Calculated properties

With DFT-r2SCAN, we obtain for HfZr3P3O in Immm (remark: doubtful: the cell and its end members may not have kept one structure) an energy of mixing from Zr4P3O and Hf4P3O in the Cmmm structure of -5.250 meV/atom.